{"formula": "CaV2O6", "sg": "Fm-3m", "case": "on the lattice of CaTa2O6", "xc": "SevenNet-0 (machine-learned potential)", "shear modulus (Hill average) [GPa]": 59.50, "Young's modulus (Hill average) [GPa]": 147.9, "elastic constant C11 [GPa]": 181.1, "elastic constant C12 [GPa]": 53.37, "elastic constant C44 [GPa]": 56.75, "Poisson's ratio (Hill average)": 0.243}
{"formula": "Sc₂CaGe₂", "sg": "No. 99", "xc": "PET-OMAD-S (machine-learned potential)", "shear modulus (Hill average) [GPa]": 10.11, "Young's modulus (Hill average) [GPa]": 27.85, "elastic constant C11 [GPa]": 82.98, "elastic constant C12 [GPa]": 3.18, "elastic constant C13 [GPa]": 31.29, "elastic constant C33 [GPa]": 45.10}
{"formula": "Cu₇InO₄", "sg": "No. 12", "xc": "PBEsol", "shear modulus (Hill average) [GPa]": 7.10, "Young's modulus (Hill average) [GPa]": 20.77, "Poisson's ratio (Hill average)": 0.462, "longitudinal speed of sound in a polycrystal [km/s]": 4.000, "elastic Debye temperature [K]": 151.1}
{"formula": "Ca₂Rb₂AsSb", "sg": "No. 99", "xc": "MACE-MPA-0 (machine-learned potential)", "shear modulus (Hill average) [GPa]": 10.96, "Young's modulus (Hill average) [GPa]": 28.25, "elastic constant C11 [GPa]": 43.46, "elastic constant C12 [GPa]": 7.98, "elastic constant C13 [GPa]": 16.34, "elastic constant C33 [GPa]": 32.30}
{"formula": "ordered HfS₀.₅Se₁.₅", "sg": "No. 156", "xc": "PBE+D3(BJ)", "shear modulus (Hill average) [GPa]": 26.87, "Young's modulus (Hill average) [GPa]": 64.83, "elastic constant C11 [GPa]": 124.0, "elastic constant C12 [GPa]": 23.68, "elastic constant C13 [GPa]": 8.66}
{"formula": "hexagonal BaCl₂", "xc": "PBEsol", "shear modulus (Hill average) [GPa]": 15.65, "Young's modulus (Hill average) [GPa]": 41.29, "elastic constant C11 [GPa]": 60.07, "elastic constant C12 [GPa]": 32.29, "elastic constant C13 [GPa]": 26.30}
{"formula": "Ti₂LaNaO₆", "sg": "No. 123", "xc": "MACE-MPA-0 (machine-learned potential)", "shear modulus (Hill average) [GPa]": 95.52, "Young's modulus (Hill average) [GPa]": 245.3, "elastic constant C11 [GPa]": 330.7, "elastic constant C12 [GPa]": 100.6, "elastic constant C13 [GPa]": 130.3, "elastic constant C33 [GPa]": 319.3}
{"formula": "Ga₂InScO₆", "sg": "No. 146", "case": "R3 order with 50% unlike pairs", "xc": "MACE-MPA-0 (machine-learned potential)", "shear modulus (Hill average) [GPa]": 69.31, "Young's modulus (Hill average) [GPa]": 184.0, "elastic constant C11 [GPa]": 292.1, "elastic constant C12 [GPa]": 151.3, "elastic constant C13 [GPa]": 111.8, "elastic constant C33 [GPa]": 269.2}
{"formula": "MoZrN₂", "sg": "No. 187", "xc": "PET-OMat-S (machine-learned potential)", "shear modulus (Hill average) [GPa]": 116.5, "Young's modulus (Hill average) [GPa]": 304.9, "elastic constant C11 [GPa]": 411.1, "elastic constant C12 [GPa]": 180.6, "elastic constant C13 [GPa]": 192.8, "elastic constant C33 [GPa]": 431.0}
{"formula": "Al₂Ni₅Pt", "sg": "No. 166", "xc": "EAM (force field)", "shear modulus (Hill average) [GPa]": 38.01, "Young's modulus (Hill average) [GPa]": 104.7, "elastic constant C11 [GPa]": 230.1, "elastic constant C12 [GPa]": 110.5, "elastic constant C13 [GPa]": 84.14, "elastic constant C33 [GPa]": 257.8}
{"formula": "TaNb3As2N2", "sg": "Pmm2", "xc": "PET-OMat-S (machine-learned potential)", "shear modulus (Hill average) [GPa]": 117.1, "Young's modulus (Hill average) [GPa]": 298.3, "Poisson's ratio (Hill average)": 0.273, "longitudinal speed of sound in a polycrystal [km/s]": 6.392, "transverse speed of sound in a polycrystal [km/s]": 3.571, "elastic Debye temperature [K]": 486.4}
{"formula": "AlLuSc₂O₆", "sg": "No. 146", "xc": "MACE-MPA-0 (machine-learned potential)", "shear modulus (Hill average) [GPa]": 85.51, "Young's modulus (Hill average) [GPa]": 221.3, "elastic constant C11 [GPa]": 312.5, "elastic constant C12 [GPa]": 143.1, "elastic constant C13 [GPa]": 108.6, "elastic constant C33 [GPa]": 274.7}
{"formula": "CdCuMn₂Sb₂", "sg": "No. 160", "xc": "PET-OMat-S (machine-learned potential)", "shear modulus (Hill average) [GPa]": 7.91, "Young's modulus (Hill average) [GPa]": 22.49, "elastic constant C11 [GPa]": 61.64, "elastic constant C12 [GPa]": 42.43, "elastic constant C13 [GPa]": 41.80, "elastic constant C33 [GPa]": 55.68}
{"formula": "ordered HgS₀.₅Se₀.₅", "sg": "No. 8", "xc": "PET-OMAD-S (machine-learned potential)", "shear modulus (Hill average) [GPa]": 13.01, "Young's modulus (Hill average) [GPa]": 36.04, "highest zone-centre vibration of the computed cell [cm⁻¹]": 258.7, "Poisson's ratio (Hill average)": 0.386, "longitudinal speed of sound in a polycrystal [km/s]": 2.979, "transverse speed of sound in a polycrystal [km/s]": 1.285}
{"formula": "Ti₂Si₃C₅", "sg": "No. 160", "xc": "MACE-MPA-0 (machine-learned potential)", "shear modulus (Hill average) [GPa]": 79.90, "Young's modulus (Hill average) [GPa]": 209.6, "elastic constant C11 [GPa]": 338.1, "elastic constant C12 [GPa]": 137.3, "elastic constant C13 [GPa]": 103.0, "elastic constant C33 [GPa]": 314.0}
{"formula": "SnGeTe2", "sg": "P4/mmm", "xc": "LDA", "remark": "doubtful", "shear modulus (Hill average) [GPa]": 36.30, "Young's modulus (Hill average) [GPa]": 89.14, "elastic constant C11 [GPa]": 99.61, "elastic constant C12 [GPa]": 64.99, "elastic constant C13 [GPa]": 0.55, "elastic constant C33 [GPa]": 160.1}
{"formula": "Al₂BiLuO₆", "sg": "No. 123", "xc": "MACE-MPA-0 (machine-learned potential)", "shear modulus (Hill average) [GPa]": 116.0, "Young's modulus (Hill average) [GPa]": 289.0, "elastic constant C11 [GPa]": 312.3, "elastic constant C12 [GPa]": 127.7, "elastic constant C13 [GPa]": 123.8, "elastic constant C33 [GPa]": 330.8}
{"formula": "Ge2S3Se", "sg": "P3m1", "case": "on the lattice of Sn2S3Se", "xc": "MACE-MPA-0+D3(BJ) (machine-learned potential)", "shear modulus (Hill average) [GPa]": 6.28, "Young's modulus (Hill average) [GPa]": 15.42, "elastic constant C11 [GPa]": 37.63, "elastic constant C12 [GPa]": 25.28, "elastic constant C13 [GPa]": -2.28, "elastic constant C33 [GPa]": 7.24}
{"formula": "NbSi2C3", "sg": "I-4m2", "xc": "PET-OMat-S (machine-learned potential)", "shear modulus (Hill average) [GPa]": 63.26, "Young's modulus (Hill average) [GPa]": 170.9, "elastic constant C11 [GPa]": 355.6, "elastic constant C12 [GPa]": 63.61, "elastic constant C13 [GPa]": 139.6, "elastic constant C33 [GPa]": 326.4}
{"formula": "ordered W₀.₅Mo₀.₅Se₂", "sg": "No. 187", "xc": "optB88-vdW", "shear modulus (Hill average) [GPa]": 31.04, "Young's modulus (Hill average) [GPa]": 76.61, "elastic constant C11 [GPa]": 173.3, "elastic constant C12 [GPa]": 41.52, "elastic constant C13 [GPa]": 11.80}
{"formula": "Sc₂YN₃", "sg": "No. 164", "xc": "MACE-MPA-0+D3(BJ) (machine-learned potential)", "shear modulus (Hill average) [GPa]": 152.1, "Young's modulus (Hill average) [GPa]": 359.8, "elastic constant C11 [GPa]": 382.9, "elastic constant C12 [GPa]": 87.21, "elastic constant C13 [GPa]": 89.20, "elastic constant C33 [GPa]": 403.4}
{"formula": "PdCoRuSi₆", "sg": "No. 44", "xc": "PET-OMat-S (machine-learned potential)", "shear modulus (Hill average) [GPa]": 56.06, "Young's modulus (Hill average) [GPa]": 148.9}
{"formula": "Cu₂SrS₂", "sg": "No. 139", "case": "on the lattice of BaCu2S2", "xc": "AM05", "shear modulus (Hill average) [GPa]": 21.22, "Young's modulus (Hill average) [GPa]": 56.56, "elastic constant C11 [GPa]": 121.1, "elastic constant C12 [GPa]": 10.19, "elastic constant C13 [GPa]": 33.98}
{"formula": "L12 ScGa3", "sg": "Pm-3m", "xc": "LDA", "shear modulus (Hill average) [GPa]": 48.27, "Young's modulus (Hill average) [GPa]": 123.0, "elastic constant C11 [GPa]": 161.0, "elastic constant C12 [GPa]": 55.34, "elastic constant C44 [GPa]": 45.44, "Poisson's ratio (Hill average)": 0.274}